RPBE//r2SCAN+rVV10 gives the etch step (*O)3Si(OH) + H2O(g) + NH3(g) → (*O)2Si(OH)2 + *OH + NH3(g) (H2O breaking the Si-O back bond, with NH3 as the proton's relay) on noncrystalline SiO<sub>2</sub> surface with 4.1 OH per 100 Å² (reacting Si initially has O nearest neighbors at 1.59, 1.62, 1.64 and 1.65 Å and loses its bond to the one at 1.62 Å, 1.45 nm² cell) (remark: r2SCAN+rVV10 missed its lab check on barriers; a better way to the gas may need less; one patch of a glass that a learned potential made; one site of one small amorphous model; the saddle covers only part of the step; the surface is metastable, as it has a lower form) an overall activation energy (maximum energy rise from any state to any later state, desorption included) of 1.65 eV.
ωB97M-V//r2SCAN+rVV10 predicts that the etch step *Hf + *NH2 + HF(g) + NH3(g) → *Hf-F + NH3(g) + NH3(g) (HF turning NH2 into NH3, with NH3 as the proton's relay) on aminated monoclinic HfO2(001), with 3.8 bridging NH2 and 3.8 bridging OH per nm² (1.06 nm² cell) (remark: not checked against measurements; a better way to the gas may need less; a lower path may exist; the surface is metastable, as it has a lower form) has an overall energy barrier, desorption included (largest energy rise from any state to any later state) of 1.70 eV.